nickel gold sulfide Ni4AuS8 in F-43m, No. 216, point defect V_S^{×} (3-fold site), supercell size: 26 atoms by HSE06 -> DOS within ~0.4 eV of E_F 0.309 states/eV per atom
yttrium nickel silicide Y2NiSi2 in C2/m, No. 12 by WC -> DOS within ~0.4 eV of E_F 0.662 states/eV per atom
strontium lanthanum copper arsenide SrLaCu2As2 in P-3m1, No. 164, point defect Ta_Sr, site fraction 1/4 by r2SCAN -> DOS within ~0.4 eV of E_F 0.472 states/eV per atom
Ti3TaRu4 intermetallic in P4/mmm, No. 123, point defect Ta_Ru^{×} (8-fold site), supercell size: 32 atoms by PBEsol -> DOS within ~0.4 eV of E_F 0.471 states/eV per atom
hafnium aluminum nitride Hf5Al2N3 in R-3m, No. 166, point defect V_N^{×} (site 1 of 2), supercell size: 40 atoms by r2SCAN -> DOS within ~0.4 eV of E_F 0.409 states/eV per atom
WCo2Ni in P4/mmm by rev-vdW-DF2 (remark: doubtful: the average over energy may be far from the value at the Fermi level itself, and can even change the other way) -> DOS within ~0.4 eV of E_F 0.842 states/eV per atom
niobium selenide Nb3Se4 in P63/m, No. 176 by SOGGA11 -> DOS within ~0.4 eV of E_F 0.452 states/eV per atom
Ag3Cu2 intermetallic in R-3m, No. 166 by r2SCAN -> DOS within ~0.4 eV of E_F 0.279 states/eV per atom
platinum palladium silicide Pt2PdSi4 in R-3m, No. 166 by r²SCAN+SOC -> DOS within ~0.4 eV of E_F 0.291 states/eV per atom
copper silicide Cu7Si in Fm-3m, No. 225 by HSEsol -> DOS within ~0.4 eV of E_F 0.187 states/eV per atom
Sr2CaPt7Al2 intermetallic in R-3m, No. 166 by BEEF-vdW -> DOS within ~0.4 eV of E_F 0.404 states/eV per atom
VPt3 in Pm-3m, Mg substituting for Pt, 16.7% Mg by TM -> DOS within ~0.4 eV of E_F 0.867 states/eV per atom, spin polarization P close to the Fermi level 72.83 %, net magnetic moment of the simulation cell (spin only) 4.121 Bohr magnetons, maximum spin magnetic moment on a single atom 1.846 Bohr magnetons